At the r2SCAN level, the (10-1) surface of LiTl2IrO6 [P21/c] shows an E_surf of 0.74 J/m².

According to r2SCAN, rhombohedral K₃Zn₇InSn₆Sb₁₀(112̄0) surface [#161] has an E_surf of 0.35 J/m².